Simulation summary

Task: estimate the r2SCAN+rVV10 result for a surface Zr atom (bonded to 6 O, and to F of the adsorbate; 1.3 Å below the adsorbate-free surface's top heavy atom; one of 2 alike) beside reacted SiF4 (split into F3Si (on O and Zr) and F (on Zr)) on bare monoclinic ZrO2(-111) (coverage 0.75 per nm²) (remark: other products may be lower).
Answer: shortest Zr-O bond distance 2.04 Å, d<sub>max</sub>(Zr–O) 2.26 Å and zirconium–fluorine bond distance to the adsorbate 2.08 Å